DFT results

* Au2CuAl3 [#164]: LDA V/N 14.9 Å3/atom
* HgPbSn2Te4 [P2/m]: HSE06 (remark: doubtful) electronic DOS in a window of about ±0.2 eV centered on the Fermi energy 0.216 states/eV per atom